DFT results

ωB97X-D3(BJ) run on post-reaction complex for the gas-phase ligand metathesis GaF3 + BH3 → GaHF2 + BH2F, singlet finished: molar entropy at 298 K and 1 bar referenced to the isolated reactants = -142.4 J/(mol K), additional inter-reactant F–B bond distance = 1.54 Å, MBO(F–B) for the additional bond between reactants 1 and 2 = 0.63, sum of Hirshfeld charges on the atoms of the first reactant = 0.09 e
ωB97X-D3(BJ) run on initial complex formed between Co(CO)2(NO) and H2O in the gas phase before the oxidative-addition step that yields CoH(OH)(CO)2(NO), singlet (remark: spin-contaminated) finished: molar entropy at 298 K and 1 bar referenced to the isolated reactants = -132.5 J/(mol K), sum of Hirshfeld charges on the atoms of the first reactant = -0.20 e, magnitude of the net spin population on the first reactant's atoms = 0.01
ωB97X-D3(BJ) run on the reactant complex of the gas-phase abstraction Ni(acac)2 + H → Ni(CH3C(O)CHC(CH2)O)(acac) + H2, quartet; acac: acetylacetonate (remark: a ground state's spin is unsure) finished: molar entropy at 298 K and 1 bar referenced to the isolated reactants = -63.9 J/(mol K)
ωB97X-D3(BJ) run on post-reaction complex for the gas-phase ligand metathesis TiF4 + AlH3 → TiHF3 + AlH2F, singlet finished: molar entropy at 298 K and 1 bar referenced to the isolated reactants = -129.4 J/(mol K), additional inter-reactant F–Al bond distance = 1.83 Å, MBO(F–Al) for the additional bond between reactants 1 and 2 = 0.56, sum of Hirshfeld charges on the atoms of the first reactant = -0.08 e
ωB97X-D3(BJ) run on an intermediate of the gas-phase insertion HfCl4 + SiF2 → Hf(SiClF2)Cl3, singlet, with both the old and the new bonds finished: molar entropy at 298 K and 1 bar referenced to the isolated reactants = -165.0 J/(mol K), d(Hf–F) of the shorter extra bond linking the two reactants = 2.27 Å, Mayer bond order of the shorter additional Hf-F bond between the two reactants = 0.29, length of the longer additional bond between the reactants (Hf-F) = 2.28 Å, Mayer bond order of the longer additional Hf-F bond between the two reactants = 0.29, sum of Hirshfeld charges on the atoms of the first reactant = -0.03 e
ωB97X-D3(BJ) run on entrance-channel complex of the gas-phase ScBr3 + SiH3 → ScBr2 + SiH3Br abstraction, doublet finished: molar entropy at 298 K and 1 bar referenced to the isolated reactants = -129.1 J/(mol K), additional inter-reactant Sc–Si bond distance = 2.79 Å, MBO(Sc–Si) for the additional bond between reactants 1 and 2 = 0.48, sum of Hirshfeld charges on the atoms of the first reactant = -0.13 e, net spin population (α − β) on the first reactant moiety = 0.46
ωB97X-D3(BJ) run on gas-phase adduct of WOF4 with N2H4 preceding protonolysis to WO(NH2NH)F3 and HF, singlet finished: molar entropy at 298 K and 1 bar referenced to the isolated reactants = -154.7 J/(mol K), sum of Hirshfeld charges on the atoms of the first reactant = -0.24 e
ωB97X-D3(BJ) run on intermediate in the gas-phase ligand-exchange reaction MoO2Cl2 + AlI3 → MoO2ClI + AlClI2, singlet, with both the old and the new bonds finished: molar entropy at 298 K and 1 bar referenced to the isolated reactants = -166.3 J/(mol K), sum of Hirshfeld charges on the atoms of the first reactant = -0.02 e
ωB97X-D3(BJ) run on reactant complex of the gas-phase protolysis Al(CH3CH(CH3)O)(CH3)2 + HCOOH → Al(HCOO)(CH3)2 + CH3CH(CH3)OH, singlet finished: molar entropy at 298 K and 1 bar referenced to the isolated reactants = -169.8 J/(mol K), sum of Hirshfeld charges on the atoms of the first reactant = -0.20 e
ωB97X-D3(BJ) run on intermediate in the gas-phase ligand-exchange reaction AlF3 + Al(C2H5)3 → Al(C2H5)F2 + Al(C2H5)2F, singlet, with both the old and the new bonds finished: molar entropy at 298 K and 1 bar referenced to the isolated reactants = -178.8 J/(mol K), d(Al–Al) of the additional bond between the reactants = 2.66 Å, Mayer bond order of the additional Al–Al bond between the two reactants = 0.14, sum of Hirshfeld charges on the atoms of the first reactant = -0.21 e
ωB97X-D3(BJ) run on an intermediate of the gas-phase ligand exchange NbBr5 + Al(C2H5)3 → Nb(C2H5)Br4 + Al(C2H5)2Br, singlet, with both the old and the new bonds finished: molar entropy at 298 K and 1 bar referenced to the isolated reactants = -210.7 J/(mol K), additional inter-reactant Nb–H bond distance = 2.16 Å, MBO(Nb–H) for the additional bond between reactants 1 and 2 = 0.16, sum of Hirshfeld charges on the atoms of the first reactant = 0.09 e
ωB97X-D3(BJ) run on product complex of the gas-phase oxygen transfer RhCp + N2O → RhOCp + N2, triplet finished: molar entropy at 298 K and 1 bar referenced to the isolated reactants = -126.1 J/(mol K), additional inter-reactant Rh–N bond distance = 2.05 Å, MBO(Rh–N) for the additional bond between reactants 1 and 2 = 0.36, sum of Hirshfeld charges on the atoms of the first reactant = 0.27 e, net spin population (α − β) on the first reactant moiety = 1.01
ωB97X-D3(BJ) run on reactant complex of the gas-phase reaction Al(CH3CH(CH3)O)(CH3)2 + SiH(NH2)3 → AlH(CH3)2 + Si(NH2)3(OCH(CH3)2), singlet; second reactant: a molecular model of a hydride on nitride; surface modeled: silicon nitride finished: molar entropy at 298 K and 1 bar referenced to the isolated reactants = -201.4 J/(mol K), additional inter-reactant Al–N bond distance = 2.03 Å, MBO(Al–N) for the additional bond between reactants 1 and 2 = 0.55, sum of Hirshfeld charges on the atoms of the first reactant = -0.26 e
ωB97X-D3(BJ) run on gas-phase GaF3···Al(CH3)2Cl adduct formed prior to ligand exchange to GaClF2 and Al(CH3)2F, singlet finished: molar entropy at 298 K and 1 bar referenced to the isolated reactants = -167.2 J/(mol K), additional inter-reactant Ga–C bond distance = 2.02 Å, MBO(Ga–C) for the additional bond between reactants 1 and 2 = 0.78, sum of Hirshfeld charges on the atoms of the first reactant = -0.19 e
ωB97X-D3(BJ) run on the reactant complex of the gas-phase ligand exchange AlF3 + Al(CH3)2Cl → AlClF2 + Al(CH3)2F, singlet finished: molar entropy at 298 K and 1 bar referenced to the isolated reactants = -172.8 J/(mol K), d(Al–Al) of the additional bond between the reactants = 2.65 Å, Mayer bond order of the additional Al–Al bond between the two reactants = 0.14, additional inter-reactant Al–C bond distance = 2.06 Å, MBO(Al–C) for the additional bond between reactants 1 and 2 = 0.68, sum of Hirshfeld charges on the atoms of the first reactant = -0.14 e
ωB97X-D3(BJ) run on an intermediate of the gas-phase ligand exchange TaI5 + Al(CH3)3 → Ta(CH3)I4 + Al(CH3)2I, singlet, with both the old and the new bonds finished: molar entropy at 298 K and 1 bar referenced to the isolated reactants = -193.8 J/(mol K), additional inter-reactant Ta–H bond distance = 2.27 Å, MBO(Ta–H) for the additional bond between reactants 1 and 2 = 0.14, sum of Hirshfeld charges on the atoms of the first reactant = 0.09 e
ωB97X-D3(BJ) run on reactant complex of the gas-phase protolysis Rh(acac)(cod) + HCOOH → Rh(HCOO)(cod) + Hacac, singlet; Hacac: acetylacetone (enol), acac: acetylacetonate, cod: 1,5-cyclooctadiene finished: molar entropy at 298 K and 1 bar referenced to the isolated reactants = -158.5 J/(mol K), sum of Hirshfeld charges on the atoms of the first reactant = 0.11 e
ωB97X-D3(BJ) run on intermediate in the gas-phase ligand-exchange reaction ZnCl2 + BH3 → ZnHCl + BH2Cl, singlet, with both the old and the new bonds finished: molar entropy at 298 K and 1 bar referenced to the isolated reactants = -116.7 J/(mol K), additional inter-reactant Zn–B bond distance = 2.37 Å, MBO(Zn–B) for the additional bond between reactants 1 and 2 = 0.18, sum of Hirshfeld charges on the atoms of the first reactant = 0.20 e
ωB97X-D3(BJ) run on product complex of the gas-phase ligand exchange Rh(acac)(cod) + Si2H6 → RhH(cod) + CH3C(O)CHC(CH3)OSiH2SiH3, singlet; acac: acetylacetonate, cod: 1,5-cyclooctadiene finished: molar entropy at 298 K and 1 bar referenced to the isolated reactants = -158.6 J/(mol K), d(Rh–Si) of the shorter extra bond linking the two reactants = 2.25 Å, Mayer bond order of the shorter additional Rh-Si bond between the two reactants = 0.88, length of the longer additional bond between the reactants (Rh-Si) = 2.33 Å, Mayer bond order of the longer additional Rh-Si bond between the two reactants = 0.82, sum of Hirshfeld charges on the atoms of the first reactant = 0.16 e
ωB97X-D3(BJ) run on the reactant complex of the gas-phase abstraction Rh(cod)Cp + CH3 → Rh(cyclo[CH2CH2CHCHCH2CHCHCH])Cp + CH4, doublet; cod: 1,5-cyclooctadiene finished: molar entropy at 298 K and 1 bar referenced to the isolated reactants = -106.9 J/(mol K), sum of Hirshfeld charges on the atoms of the first reactant = 0.00 e, net spin population (α − β) on the first reactant moiety = 0.02
ωB97X-D3(BJ) run on Al(CH3)2(NH2)···Si(CH3)(OSiH3)3 product complex formed from Al(CH3)3 and Si(NH2)(OSiH3)3 in the gas phase, singlet; second reactant: a molecular model of an amino group on oxide; surface modeled: silicon oxynitride finished: molar entropy at 298 K and 1 bar referenced to the isolated reactants = -235.4 J/(mol K), additional inter-reactant Al–O bond distance = 1.88 Å, MBO(Al–O) for the additional bond between reactants 1 and 2 = 0.57, sum of Hirshfeld charges on the atoms of the first reactant = 0.05 e
ωB97X-D3(BJ) run on the reactant complex of the gas-phase oxidative addition Ru(CH3)Cp(CO) + SiH2Cl2 → Ru(SiH2Cl)(CH3)CpCl(CO), singlet finished: molar entropy at 298 K and 1 bar referenced to the isolated reactants = -195.3 J/(mol K), additional inter-reactant Ru–H bond distance = 1.60 Å, MBO(Ru–H) for the additional bond between reactants 1 and 2 = 0.62, sum of Hirshfeld charges on the atoms of the first reactant = 0.22 e
ωB97X-D3(BJ) run on reactant complex of the gas-phase reaction Al(CH3CH(CH3)O)(CH3)2 + HOSiH2OSiH2OH → Al(OSiH2OSiH2OH)(CH3)2 + CH3CH(CH3)OH, singlet; path: proton relay through the neighboring OH; second reactant: a molecular model of a pair of neighbouring silanols; surface modeled: silica finished: molar entropy at 298 K and 1 bar referenced to the isolated reactants = -222.1 J/(mol K), sum of Hirshfeld charges on the atoms of the first reactant = -0.12 e
ωB97X-D3(BJ) run on product complex of the gas-phase protolysis Rh(MeCp)(chd) + HCl → Rh(chd)Cl + MeCpH, singlet; MeCpH: 1-methylcyclopentadiene, chd: 1,3-cyclohexadiene finished: molar entropy at 298 K and 1 bar referenced to the isolated reactants = -158.3 J/(mol K), sum of Hirshfeld charges on the atoms of the first reactant = 0.32 e
ωB97X-D3(BJ) run on gas-phase SiHCl3···AlCl3 adduct formed prior to ligand exchange to SiCl4 and AlHCl2, singlet finished: molar entropy at 298 K and 1 bar referenced to the isolated reactants = -148.1 J/(mol K), additional inter-reactant Cl–Al bond distance = 2.45 Å, MBO(Cl–Al) for the additional bond between reactants 1 and 2 = 0.43, sum of Hirshfeld charges on the atoms of the first reactant = 0.24 e
ωB97X-D3(BJ) run on post-reaction complex for the gas-phase ligand metathesis AlF3 + BCl3 → AlClF2 + BCl2F, singlet finished: molar entropy at 298 K and 1 bar referenced to the isolated reactants = -147.9 J/(mol K), additional inter-reactant Al–Cl bond distance = 2.21 Å, MBO(Al–Cl) for the additional bond between reactants 1 and 2 = 0.79, additional inter-reactant F–B bond distance = 1.50 Å, MBO(F–B) for the additional bond between reactants 1 and 2 = 0.69, sum of Hirshfeld charges on the atoms of the first reactant = 0.04 e
ωB97X-D3(BJ) run on product complex of the gas-phase reaction MoOF4 + Si(OH)3(Si(OH)3) → MoO(Si(OH)3)F3 + SiF(OH)3, singlet; second reactant: a molecular model of an oxygen vacancy, which is an Si-Si bond; surface modeled: silica finished: molar entropy at 298 K and 1 bar referenced to the isolated reactants = -178.7 J/(mol K), additional inter-reactant Mo–O bond distance = 2.43 Å, MBO(Mo–O) for the additional bond between reactants 1 and 2 = 0.24, sum of Hirshfeld charges on the atoms of the first reactant = -0.28 e
ωB97X-D3(BJ) run on entrance-channel complex of the gas-phase RuOF4 + SiCl3 → RuOF3 + SiCl3F abstraction, doublet finished: molar entropy at 298 K and 1 bar referenced to the isolated reactants = -136.4 J/(mol K), sum of Hirshfeld charges on the atoms of the first reactant = 0.01 e, net spin population (α − β) on the first reactant moiety = 0.03
ωB97X-D3(BJ) run on pre-reaction adduct of MoO2Br2 and Si(NH2)4 on the gas-phase pathway to MoO(NHSi(NH2)3)(OH)Br2, singlet; second reactant: a molecular model of an amino group; surface modeled: silicon nitride finished: molar entropy at 298 K and 1 bar referenced to the isolated reactants = -186.4 J/(mol K), additional inter-reactant Mo–N bond distance = 2.39 Å, MBO(Mo–N) for the additional bond between reactants 1 and 2 = 0.34, sum of Hirshfeld charges on the atoms of the first reactant = -0.29 e
ωB97X-D3(BJ) run on the reactant complex of the gas-phase ligand exchange Zn(C2H5)2 + Al(CH3)3 → Zn(C2H5)(CH3) + Al(C2H5)(CH3)2, singlet finished: molar entropy at 298 K and 1 bar referenced to the isolated reactants = -177.7 J/(mol K), sum of Hirshfeld charges on the atoms of the first reactant = 0.17 e
ωB97X-D3(BJ) run on initial complex formed between RhCl(CO) and Si2H6 in the gas phase before the oxidative-addition step that yields Rh(SiH3)2Cl(CO), triplet finished: molar entropy at 298 K and 1 bar referenced to the isolated reactants = -144.6 J/(mol K), additional inter-reactant Rh–H bond distance = 1.92 Å, MBO(Rh–H) for the additional bond between reactants 1 and 2 = 0.27, sum of Hirshfeld charges on the atoms of the first reactant = -0.06 e, net spin population (α − β) on the first reactant moiety = 1.76
ωB97X-D3(BJ) run on gas-phase adduct of MoCl4 with SiH3N(CH3)2 preceding ligand exchange to Mo(N(CH3)2)Cl3 and SiH3Cl, triplet finished: molar entropy at 298 K and 1 bar referenced to the isolated reactants = -187.6 J/(mol K), sum of Hirshfeld charges on the atoms of the first reactant = -0.13 e, net spin population (α − β) on the first reactant moiety = 1.95